Simulation summary

Compound & Space group & System & Theory & Remark & Volume [Å³ per atom] \\
\hline
Bi$_{2}$HgZnSr$_{2}$Na$_{2}$ & P$\bar{4}$m2 & 3 + 3 superlattice & HSE06 & - & 31 \\
FeMn & Pm$\bar{3}$m & - & MEAM (force field) & - & 12 \\
AuCuAgBr$_{4}$ & I$\bar{4}$ & - & GFN1-xTB (tight binding) & doubtful: it relaxed to a cell whose proportions differ from the given one's by over 8% & 31 \\
BaSrFe2Co2P4 & C222 & 2 + 2 superlattice & PBEsol & - & 17 \\
CrInFBrCl & Pmm2 & 2 + 2 superlattice & r²SCAN & - & 22 \\
Pt2Cu3Ag3 & R-3m & 2 + 2 superlattice & PBEsol & - & 14 \\
Co$_{2}$NbMg & Fm$\bar{3}$m & - & LDA & - & 13 \\
Zn$_{2}$Rb$_{2}$AsP & P$\bar{3}$m1 & 2 + 2 superlattice & r²SCAN & - & 27 \\
Hf2ZrTaW4Si4 & Aem2 & 2 + 2 superlattice & PET-OMat-S (machine-learned potential) & - & 16 \\
YLuBiO2 & Cmme & 2 + 2 superlattice & r²SCAN & - & 20 \\
Hg$_{2}$SeS & P$\bar{4}$m2 & 1 + 1 superlattice & r2SCAN0 & - & 27 \\
W$_{2}$TiTa & Pmmm & 3 + 3 superlattice & PET-MAD-S 1.6 (machine-learned potential) & - & 16 \\
GaGd$_{3}$O & Pm$\bar{3}$m & - & MACE-MPA-0 (machine-learned potential) & - & 22 \\
Pb$_{2}$MgCaSr$_{2}$ & Pmc2$_{1}$ & 1 + 1 superlattice & SevenNet-0 (machine-learned potential) & - & 34 \\
CuPdTi$_{4}$ & Cmmm & - & MACE-MPA-0 (machine-learned potential) & - & 16 \\
MoCrB & P4/mbm & 1 + 1 superlattice & r²SCAN & - & 11 \\
GaAlTa$_{2}$Nb$_{2}$ & P$\bar{3}$m1 & 2 + 2 superlattice & PBEsol & - & 17 \\
ZrNiGe & Pnma & - & r2SCAN+rVV10 & - & 15 \\
NbTi & P$\bar{6}$m2 & 1 + 1 superlattice & MS-B86bl & - & 18 \\
CuTaTi & P4/nmm & - & SevenNet-l3i5 (machine-learned potential) & - & 16 \\
ZrNbC & P3m1 & 3 + 3 superlattice & PBEsol & - & 15 \\
Ti$_{6}$TeS & Amm2 & 1 + 1 superlattice & PET-OMAD-S (machine-learned potential) & - & 16 \\
ZrPdGa & P63/mmc & - & mBEEF & - & 17 \\
PbAgLa & P6$_{3}$mc & - & OFR2 & - & 27 \\